First-principles data

a mean-field microkinetic model on optB88-vdW//rev-vdW-DF2 (worse than guessing on published processes) gives Rh thermal ALD on Rh(111) with Rh(acac)(COD) as the precursor and B2H6 as the co-reactant (doses: 10 Pa for 2 s then 100 Pa for 10 s, with 5 s purges, acac: acetylacetonate, cod: 1,5-cyclooctadiene) (remark: this model missed its lab check; the model has no sink for the precursor's carbon, so any that stays limits growth; saturation is unsure, as dense layers rebuild the surface; no growth of Rh, with solid B favoured; that may be false, as this functional puts deposition too far uphill) a net Rh growth per cycle at 200 °C of 0.00 atoms/nm², a net Rh growth per cycle at 300 °C of 0.00 atoms/nm² and a net Rh growth per cycle at 400 °C of 0.00 atoms/nm².